{"formula": "Mo(C6H6)2 (g) + 9 CH3OH (g) = Mo (s) + 9 CO (g) + 12 CH4 (g)", "xc": "RPBE//rev-vdW-DF2", "remark": "this method missed its lab check, putting depositions too far uphill", "E_elec(products) − E_elec(reactants) [eV]": -2.95, "free energy change of the reaction at 200 °C, 1 bar of each gas [eV]": -11.63, "free energy change of the reaction at 300 °C, 1 bar of each gas [eV]": -13.18, "free energy change of the reaction at 400 °C, 1 bar of each gas [eV]": -14.72}
{"formula": "reaction Co(tmeda)Cl2(g) + 4/7 N2O(g) → Co(s) + 6/7 tmeda(g) + 2/7 HCN(g) + 4/7 CO(g) + 4/7 N2(g) + 2 HCl(g)", "case": "tmeda: tetramethylethylenediamine", "xc": "r2SCAN+rVV10//rev-vdW-DF2", "remark": "this method missed its lab check, putting depositions too far uphill", "E_elec(products) − E_elec(reactants) [eV]": 1.68, "free energy change of the reaction at 200 °C, 1 bar of each gas [eV]": -0.57, "free energy change of the reaction at 300 °C, 1 bar of each gas [eV]": -0.96, "free energy change of the reaction at 400 °C, 1 bar of each gas [eV]": -1.35}
{"formula": "the reaction 4 TiF4(g) + 6 SiH2Cl2(g) → TiSi2(s) + 3 TiCl4(g) + 4 SiF4(g) + 6 H2(g)", "xc": "r2SCAN+rVV10//rev-vdW-DF2", "remark": "this method missed its lab check, putting depositions too far uphill", "E_elec(products) − E_elec(reactants) [eV]": -5.56, "free energy change of the reaction at 200 °C, 1 bar of each gas [eV]": -6.37, "free energy change of the reaction at 300 °C, 1 bar of each gas [eV]": -6.50, "free energy change of the reaction at 400 °C, 1 bar of each gas [eV]": -6.66}
{"formula": "reaction 7/2 [AlCl3]2(g) + ZrF4(g) + 21/2 H2(g) → ZrAl3(s) + 4 AlF(g) + 21 HCl(g)", "xc": "r2SCAN+rVV10//rev-vdW-DF2", "remark": "this method missed its lab check, putting depositions too far uphill", "E_elec(products) − E_elec(reactants) [eV]": 33.17, "free energy change of the reaction at 200 °C, 1 bar of each gas [eV]": 25.72, "free energy change of the reaction at 300 °C, 1 bar of each gas [eV]": 24.22, "free energy change of the reaction at 400 °C, 1 bar of each gas [eV]": 22.74}
{"formula": "reaction Ni(Me-amd)2(g) + 2 HCHO(g) → Ni(s) + 2 C2H2(g) + 4 HCN(g) + 2 CO(g) + 7 H2(g)", "case": "Me-amd: N,N'-dimethylacetamidinate", "xc": "rev-vdW-DF2", "remark": "this method missed its lab check, putting depositions too far uphill", "E_elec(products) − E_elec(reactants) [eV]": 12.24, "free energy change of the reaction at 200 °C, 1 bar of each gas [eV]": 2.44, "free energy change of the reaction at 300 °C, 1 bar of each gas [eV]": 0.79, "free energy change of the reaction at 400 °C, 1 bar of each gas [eV]": -0.88}
{"formula": "reaction RuCl4(g) + 2 [Al(CH3)2Cl]2(g) → Ru(s) + 4 Al(CH3)Cl2(g) + 4 CH3(g)", "xc": "r2SCAN+rVV10//rev-vdW-DF2", "remark": "this method missed its lab check, putting depositions too far uphill", "E_elec(products) − E_elec(reactants) [eV]": 3.31, "free energy change of the reaction at 200 °C, 1 bar of each gas [eV]": -0.85, "free energy change of the reaction at 300 °C, 1 bar of each gas [eV]": -1.61, "free energy change of the reaction at 400 °C, 1 bar of each gas [eV]": -2.36}